- tetragonal Sm$_{5}$Tl$_{4}$ in I4/mmm, No. 139: r2SCAN meta-GGA (remark: 4f moments left out; the magnetic order is undecided) largest atomic magnetic moment 0.33 Bohr magnetons, saturation magnetization 0.10 T, magnitude of the spin polarization at the Fermi level 39 %, ferromagnetic stabilization energy relative to the lowest competing magnetic order 3 meV per magnetic atom
- orthorhombic EuGd$_{2}$BeO$_{5}$ in Pnma, No. 62: r2SCAN meta-GGA (remark: the magnetic order is undecided) largest atomic magnetic moment 6.83 Bohr magnetons, saturation magnetization 0.76 T, ferromagnetic stabilization energy relative to the lowest competing magnetic order -17 meV per magnetic atom
- tetragonal MoCr$_{2}$MnAl$_{2}$ in P4mm, No. 99: r2SCAN meta-GGA largest atomic magnetic moment 2.73 Bohr magnetons, saturation magnetization 0.16 T, magnitude of the spin polarization at the Fermi level 61 %
- NdZr15O32 in P1: PBE0 (remark: 4f moments left out; the magnetic order is undecided) largest atomic magnetic moment 0.74 Bohr magnetons, saturation magnetization 0.02 T